First-principles data

Ru(0001), with a quarter layer of O in hcp hollows (2×2), surface Ru atom (bonded to O and 9 Ru, and to C and S of the adsorbate; 1.1 Å below the adsorbate-free surface's top heavy atom) beside intact adsorbed COS, coverage 0.99 per nm² by r2SCAN ΔSCF on r2SCAN+rVV10 geometries (remark: its lab check passed, but had no case like this; partly dissociated, with a bond stretched by over 18%; at best metastable, as a reacted form is lower) → Ru 3d5/2 BE (vs. EF, one-point calibration to experiment) 280.20 eV, Ru 3d5/2 binding energy shift relative to the substrate peak 0.20 eV, initial-state Ru 3d5/2 chemical shift referenced to the substrate signal 0.18 eV, Ru 3d5/2 XPS shift due to final-state effects, measured from the substrate's own peak 0.02 eV